Calculated properties

- LiLaV2O6 (#65): r²SCAN mean atomic volume 11.1 Å^3/atom